Simulation summary

r2SCAN+rVV10 gives CuGa2Se3I [Cm, monoclinic] an atomic volume of 25 Å3/atom.
r²SCAN gives LuYAg2 [Fm-3m, cubic] a logarithmic average phonon frequency ω_log in r2SCAN of 8.9 meV and an electron–phonon coupling constant times mean square phonon energy of 40 meV².
BEEF-vdW predicts that YbGaAl [P63mc, hexagonal] has an atomic volume of 21 Å3/atom.
r²SCAN predicts that Cs2TlAsTe [C2/m, monoclinic] has a magnetic moment per atom of 0.0 Bohr magnetons per atom.
r²SCAN gives Pb2GeS4 [C2/c, monoclinic] a calculated smallest valence-to-conduction band separation at the same k-point of 0.93 eV. As measured, Pb2GeS4 (α, monoclinic, P21/c) has a band gap of 2.29 eV.
GGA-PBEsol gives BaPtBi [P-6m2, hexagonal] a density of 9.92 g/cm3 and a density of states at the Fermi level of 0.68 per eV per atom.
GGA-PBEsol predicts that TiWC2 [P63/mmc, hexagonal] has a formation enthalpy of -0.6 eV per atom.
r2SCAN+rVV10 predicts that Ag2ZnSnS4 [I-4] has a magnetic moment per atom of 0.0 Bohr magnetons per atom.
DD-r2SCANH with spin-orbit coupling gives K2MgTe2 [Ibam, orthorhombic] a calculated energy gap of 4.2 eV.
HSE gives BaAlGeH [P3m1, trigonal] a calculated energy gap of 1.2 eV.
GGA-PBEsol predicts that LiMgGa [P3m1] (wavelength: 300, thickness: 10) has a smallest principal plasma frequency ħω_p of 4.87 eV, an optical reflectivity at a wavelength of 300 nm of 81 %, a localized surface plasmon resonance quality factor −ε_1/ε_2 at 300 nm of 2.60, a L* of 87, a colour coordinate a* of 0.00 and a colour coordinate b* of -7.
LDA gives PdBe12 [I4/mmm, tetragonal] (compare: mixture) a V_LDA of 8.08 Å3/atom and a LDA formation energy of -0.066 eV per atom.